Computed values

3C-SiC (space group F-43m, no. 216), carbon-vacancy pair (C_{Si}–Va_{Si}), 3C polytype, charge -1, spin 3/2, about Cs symmetry, nucleus: C with 3 Si at 1.83 Å, 3.62 Å from the atom with the most spin by DD-PBE0 on HSE06 geometries => isotropic HFCC for ¹³C 43.9 MHz, b(¹³C) (where A∥ = a + 2b) 15.9 MHz, Voronoi atomic spin population ρ 0.549 electrons
cubic diamond (C), substitutional lithium, charge -2, spin 1/2, about C3v symmetry, nucleus: C with 4 C at 1.49 to 1.55 Å, 1.49 Å from the atom with the most spin, mean of 3 alike by r2SCAN on HSE06 geometries (remark: in a test radical the isotropic part was over 25% off the all-electron value) => isotropic HFCC for ¹³C -13.0 MHz, b(¹³C) (where A∥ = a + 2b) 1.44 MHz